DFT results

[B3LYP-D4/C-PCM] the second intermediate in the aqueous cleavage of the Si-O bond of Si(OSiH3)2(O⁻)-OSiH3 (a cluster model of SiO2 in an alkali) by water (helped by H3PO4), 3 further explicit waters, etchant at 1 mol/L, associative path; at this point: adduct: Si-O distance (bond to the leaving group) = 1.805 Å